triclinic C14H10CuI2O5 in No. 2 | r²SCAN+rVV10 | electrons per atom (filled shells, O 2p): 4.8 | band centre from the valence band top (filled shells, O 2p): -4.30 eV | electrons per atom (filled shells, I 5p): 4.9 | band centre from the valence band top (filled shells, I 5p): -1.42 eV
monoclinic Ca8CuGa2 in No. 12 | r²SCAN | electrons per atom (filled shells, Cu 3d): 9.9 | band centre from the Fermi level (filled shells, Cu 3d): -2.64 eV | electrons per atom (filled shells, Ga 4s): 1.7 | band centre from the Fermi level (filled shells, Ga 4s): -5.68 eV | electrons per atom (filled shells, Ga 4p): 3.8 | band centre from the Fermi level (filled shells, Ga 4p): -1.07 eV
orthorhombic VMnP2 in No. 26 | r²SCAN | electrons per atom (filled shells, V 3d): 4.0 | band centre from the Fermi level (filled shells, V 3d): -2.42 eV | electrons per atom (filled shells, Mn 3d): 5.8 | band centre from the Fermi level (filled shells, Mn 3d): -3.13 eV | electrons per atom (filled shells, P 3p): 3.8 | band centre from the Fermi level (filled shells, P 3p): -4.25 eV
Au3GeBi2 in Imm2 | r²SCAN | electrons per atom (filled shells, Bi 6s): 2.0 | band centre from the Fermi level (filled shells, Bi 6s): -11.03 eV | electrons per atom (filled shells, Bi 6p): 3.1 | band centre from the Fermi level (filled shells, Bi 6p): -3.45 eV
Sr6AsN2Cl3 in C2/m | r²SCAN+rVV10 | electrons per atom (filled shells, Cl 3p): 5.7 | band centre from the valence band top (filled shells, Cl 3p): -5.04 eV
orthorhombic Sr2Au in No. 62 | r²SCAN | electrons per atom (filled shells, Au 5d): 9.9 | band centre from the Fermi level (filled shells, Au 5d): -4.62 eV
monoclinic SnTaO3 in No. 5 | r²SCAN | electrons per atom (filled shells, Sn 5s): 1.5 | band centre from the Fermi level (filled shells, Sn 5s): -6.18 eV | electrons per atom (filled shells, Sn 5p): 1.8 | band centre from the Fermi level (filled shells, Sn 5p): -2.49 eV | electrons per atom (filled shells, Ta 5d): 2.3 | band centre from the Fermi level (filled shells, Ta 5d): -5.68 eV
Ca2PdGa in R3m | r²SCAN+rVV10 | electrons per atom (filled shells, Pd 4d): 9.5 | band centre from the Fermi level (filled shells, Pd 4d): -3.32 eV | electrons per atom (filled shells, Ga 4s): 1.5 | band centre from the Fermi level (filled shells, Ga 4s): -6.31 eV | electrons per atom (filled shells, Ga 4p): 2.9 | band centre from the Fermi level (filled shells, Ga 4p): -2.06 eV